| compound | system | theory | remark | result |
|---|---|---|---|---|
| amorphous Si3N4 with 4.3 NH2 and 4.3 NH per nm² | HfCl4 adsorbed on a full inhibitor layer of benzenethiol (bound by PhSH + NH2* → C6H5S* + NH3; 3.4 per nm²), less one molecule per cell,, 1.16 nm² cell | transition-state theory on r²SCAN+rVV10 | not checked against measurements; one patch of a glass that a learned potential made; the slab has a lower form; with estimated vibrations | Arrhenius activation energy of molecular desorption (250 °C) 1.34 eV; log10 of the prefactor of molecular desorption in s⁻¹ (250 °C) 18.6; log10 of the rate constant of molecular desorption in s⁻¹ (150 °C) 2.6; log10 of the rate constant of molecular desorption in s⁻¹ (250 °C) 5.7; log10 of the rate constant of molecular desorption in s⁻¹ (350 °C) 7.8 |
| clean W(110) surface | MoO2Cl2 adsorbed on a full inhibitor layer of (dimethylamino)trimethylsilane (bound by SiMe3(NMe2) → SiC5H14N* + ½ H2; 2.0 per nm²), 1.48 nm² cell | transition-state theory on optB88-vdW//r²SCAN+rVV10 | not checked against measurements; with estimated vibrations | Arrhenius activation energy of molecular desorption (400 °C) 1.56 eV; log10 of the rate constant of molecular desorption in s⁻¹ (250 °C) 2.9; log10 of the rate constant of molecular desorption in s⁻¹ (400 °C) 6.3; log10 of the rate constant of molecular desorption in s⁻¹ (550 °C) 8.4 |